We ran r²SCAN ΔSCF on r²SCAN+rVV10 geometries on a surface Ni atom (bonded to 5 Si, and to Cl of the adsorbate; level with the adsorbate-free surface's top heavy atom) beside reacted SnCl4 (split into Cl2Sn (on Ni and Si) and 2 × Cl (on Si)) on clean NiSi(010) slab (Miller indices referred to the Pnma cell with b shortest) (surface coverage 0.89 nm⁻²) (remark: its lab check passed, but had no case like this; the thin slab distorts; the surface is metastable, as it has a lower form; other products may be lower) and found that its Ni 2p3/2 binding energy shift relative to the substrate peak is -1.21 eV, its initial-state contribution to the substrate-referenced nickel 2p3/2 binding-energy shift is -0.94 eV and its final-state component of the Ni 2p3/2 CLS (referenced to the substrate line) is -0.27 eV.